tetragonal AuScTe2 (No. 122) | HSE06 hybrid DFT | energy of formation: -0.75 eV per atom
cubic KTlGeCl6 (No. 216) | r2SCAN meta-GGA | energy of formation: -1.36 eV per atom
tetragonal ScZrTe (No. 129) | MACE-MPA-0 (machine-learned potential) | energy of formation: -0.74 eV per atom
tetragonal Ba2Ga (No. 139) | DFT-LDA | energy of formation: -0.35 eV per atom
hexagonal zirconium monoxide | LAK (remark: doubtful: it includes the strain energy of another functional's geometry) | energy of formation: -2.91 eV per atom
monoclinic Cd4Pb2Se3STe2 (No. 5) | r2SCAN meta-GGA | energy of formation: -0.56 eV per atom
triclinic Mg3Hf4Zr2 (No. 2) | r2SCAN meta-GGA | energy of formation: 0.04 eV per atom
orthorhombic SiGeO4 (No. 30) | SevenNet-0+D3(BJ) (machine-learned potential) | energy of formation: -2.20 eV per atom
LaPt3B (P4mm) | DFT (PBEsol) | energy of formation: -0.89 eV per atom
tetragonal Zr2MoAu (No. 123) | WC | energy of formation: -0.37 eV per atom
rhombohedral LuGaAl2O6 (No. 160) | MACE-MPA-0+D3(BJ) (machine-learned potential) | energy of formation: -2.98 eV per atom
tetragonal EuCuGe3 (No. 107) | r2SCAN meta-GGA | energy of formation: -0.38 eV per atom
orthorhombic CdHgZn2S4 (No. 38) | r2SCAN meta-GGA | energy of formation: -0.74 eV per atom
trigonal Cs2PdF6 (No. 164) | r2SCAN meta-GGA | energy of formation: -2.36 eV per atom
titanite-type CaGe2O5 (No. 15) | r2SCAN+rVV10 | energy of formation: -2.35 eV per atom
rhombohedral LaOsH6 (No. 166) | DFT-LDA (remark: doubtful) | energy of formation: -0.37 eV per atom
monoclinic Be2Pb2PAs3 (No. 5) | HSE06 hybrid DFT | energy of formation: -0.09 eV per atom
tetragonal Ca2Mg3La (No. 123) | HSE06 hybrid DFT (remark: doubtful: it includes the strain energy of another functional's geometry) | energy of formation: -0.10 eV per atom
rhombohedral BaMgF2 (No. 166) | SOGGA | energy of formation: -2.63 eV per atom
monoclinic Ba3SrAg4Te6 (No. 8) | OFR2 | energy of formation: -1.13 eV per atom
monoclinic Cu2AgSbTe4 (No. 12) | HSE06 hybrid DFT | energy of formation: -0.05 eV per atom
monoclinic La3YO8 (No. 8) | r2SCAN meta-GGA | energy of formation: -3.15 eV per atom
monoclinic Li2ZnSnS2Se2 (No. 5) | MACE-MPA-0 (machine-learned potential) | energy of formation: -0.86 eV per atom
tetragonal Pt4Zn3Al (No. 139) | r2SCAN meta-GGA | energy of formation: -0.76 eV per atom
tetragonal Sr2TiSnO6 (No. 87) | SOGGA | energy of formation: -2.76 eV per atom
tetragonal La2AlTe (No. 123) | DFT (PBEsol) | energy of formation: -0.82 eV per atom
orthorhombic LaAu2Pt3 (No. 65) | BEEF-vdW | energy of formation: -0.62 eV per atom
monoclinic Be2Zn2TeS3 (No. 8) | PBEsol+D3(BJ) (remark: doubtful: it includes the strain energy of another functional's geometry) | energy of formation: -0.78 eV per atom
monoclinic NaLiCd3O4 (No. 8) | r2SCAN meta-GGA | energy of formation: -1.36 eV per atom
trigonal NaInSe2 (No. 164) | BEEF-vdW | energy of formation: -0.80 eV per atom
monoclinic InAl3AsSb3 (No. 8) | HSE06 hybrid DFT | energy of formation: -0.31 eV per atom
monoclinic In4Bi3SbS12 (No. 6) | r2SCAN meta-GGA | energy of formation: -0.61 eV per atom